Calculated properties

With rev-vdW-DF2, we obtain for Mo((CH3)3CN)2(N(CH3)2)2 adsorbed on Mo(321) precovered with 7.8 H per nm² (lateral cell area: 1.67 nm²) a Bader charge on the adsorbate (net) of -1.39 e, an adsorption-induced work function change of -1.52 eV and a highest unscaled harmonic adsorbate frequency ω$_{max}$ of 3092 cm^-1. With r2SCAN+rVV10, we obtain for H2O2 adsorbed on bare bixbyite Y2O3(111) (coverage 0.52 per nm², intact) (remark: at best metastable, as a reacted form is lower in r2SCAN+rVV10) a Bader charge on the adsorbate (net, positive for electron loss) of -0.08 e and a vacuum level shift upon adsorption of 0.30 eV.